DFT results

tetragonal molybdenum nickel silicide (MoNiSi2) (P4/nmm) was studied in r2SCAN meta-GGA, where its elastic constant C33 equals 319.8 GPa, its elastic constant C44 equals 137.7 GPa, its Poisson's ratio (Hill average) equals 0.257, its longitudinal speed of sound in a polycrystal equals 7.358 km/s, its transverse speed of sound in a polycrystal equals 4.205 km/s and its elastic Debye temperature equals 592.6 K. rhombohedral Cs3TeO3F3 (R3) was studied in DFT (PBEsol), where its elastic constant C33 equals 34.71 GPa, its elastic constant C44 equals 16.78 GPa, its Poisson's ratio (Hill average) equals 0.347, its longitudinal speed of sound in a polycrystal equals 3.019 km/s, its transverse speed of sound in a polycrystal equals 1.461 km/s and its elastic Debye temperature equals 176.4 K. trigonal zirconium niobium telluride (ZrNb2Te6) (P-31m) was studied in rVV10, where its elastic constant C33 equals 44.97 GPa, its elastic constant C44 equals 16.81 GPa and its Poisson's ratio (Hill average) equals 0.242. trigonal cesium silver rhodium hydride (Cs2AgRhH6) (P-3m1) was studied in WC, where its elastic constant C33 equals 126.6 GPa, its elastic constant C44 equals 2.32 GPa and its Poisson's ratio (Hill average) equals 0.318. Within DFT (PBEsol), trigonal Sr2SiN2F2 (P-3m1) is found to have an elastic constant C33 of 137.3 GPa, an elastic constant C44 of 3.75 GPa and a Poisson's ratio (Hill average) of 0.406. trigonal lanthanum yttrium oxide (La4Y2O9) (P3m1) was studied in DFT (PBEsol), where its elastic constant C33 equals 145.7 GPa, its elastic constant C44 equals 68.81 GPa, its Poisson's ratio (Hill average) equals 0.360, its longitudinal speed of sound in a polycrystal equals 5.338 km/s, its transverse speed of sound in a polycrystal equals 2.495 km/s and its elastic Debye temperature equals 338.5 K. Within DFT (PBEsol), hexagonal titanium zirconium tungsten nitride (TiZrWN3) (P-6) is found to have an elastic constant C33 of 771.3 GPa, an elastic constant C44 of 178.8 GPa, a Drude plasma energy (mean over directions) of 3.357 eV, a Drude plasma energy (in the basal plane) of 3.539 eV, a Drude plasma energy (along c) of 2.959 eV and a resistivity times mean free path, ρλ (mean over directions) of 14.49 10⁻¹⁶ Ω m². Within HSE12, hexagonal hafnium vanadium boride (HfV2B6) (P6/mmm) is found to have an elastic constant C33 of 495.7 GPa, an elastic constant C44 of 243.4 GPa, a Poisson's ratio (Hill average) of 0.163, a longitudinal speed of sound in a polycrystal of 9.128 km/s, a transverse speed of sound in a polycrystal of 5.795 km/s and an elastic Debye temperature of 934.0 K. Within DFT (PBEsol), tetragonal lanthanum platinum gallium nitride (LaPtGaN) (P4/nmm) is found to have an elastic constant C33 of 248.6 GPa, an elastic constant C44 of 65.36 GPa, a Poisson's ratio (Hill average) of 0.326, a longitudinal speed of sound in a polycrystal of 4.585 km/s, a transverse speed of sound in a polycrystal of 2.328 km/s and an elastic Debye temperature of 300.7 K. Within DFT (PBEsol), trigonal Sc3LaAl8 intermetallic (P3m1) is found to have an elastic constant C33 of 139.1 GPa, an elastic constant C44 of 61.10 GPa, a Poisson's ratio (Hill average) of 0.212, a longitudinal speed of sound in a polycrystal of 6.735 km/s, a transverse speed of sound in a polycrystal of 4.073 km/s and an elastic Debye temperature of 503.2 K. Within DFT (PBEsol), tetragonal MoTa2C2Si (I4mm) is found to have an elastic constant C33 of 366.9 GPa, an elastic constant C44 of 83.18 GPa, a Drude plasma energy (mean over directions) of 4.129 eV, a Drude plasma energy (in the basal plane) of 4.964 eV, a Drude plasma energy (along c) of 1.364 eV and a resistivity times mean free path, ρλ (mean over directions) of 13.23 10⁻¹⁶ Ω m². trigonal ZrPt3S5Te3 (P3m1) was studied in rVV10, where its elastic constant C33 equals 38.93 GPa, its elastic constant C44 equals 20.53 GPa and its Poisson's ratio (Hill average) equals 0.252. trigonal AgIr2Sn2 intermetallic (P-3m1) was studied in DFT (PBEsol), where its elastic constant C33 equals 263.8 GPa, its elastic constant C44 equals 49.10 GPa, its Drude plasma energy (mean over directions) equals 5.728 eV, its Drude plasma energy (in the basal plane) equals 6.363 eV, its Drude plasma energy (along c) equals 4.177 eV and its resistivity times mean free path, ρλ (mean over directions) equals 10.87 10⁻¹⁶ Ω m². hexagonal HfPtNiGa intermetallic (P-6m2) was studied in DFT (PBEsol), where its elastic constant C33 equals 319.7 GPa, its elastic constant C44 equals 65.56 GPa, its Poisson's ratio (Hill average) equals 0.334, its longitudinal speed of sound in a polycrystal equals 4.552 km/s, its transverse speed of sound in a polycrystal equals 2.271 km/s and its elastic Debye temperature equals 304.5 K. Ti4RhIn (P4/mmm) was studied in DFT (PBEsol), where its elastic constant C33 equals 138.8 GPa, its elastic constant C44 equals 97.95 GPa, its Poisson's ratio (Hill average) equals 0.300, its longitudinal speed of sound in a polycrystal equals 5.624 km/s, its transverse speed of sound in a polycrystal equals 3.007 km/s and its elastic Debye temperature equals 392.9 K. Within HSE06 hybrid DFT, hexagonal AgTi4SiN2 (P-6m2) is found to have an elastic constant C33 of 316.0 GPa, an elastic constant C44 of 67.00 GPa, a Poisson's ratio (Hill average) of 0.283, a longitudinal speed of sound in a polycrystal of 7.087 km/s, a transverse speed of sound in a polycrystal of 3.898 km/s and an elastic Debye temperature of 553.5 K.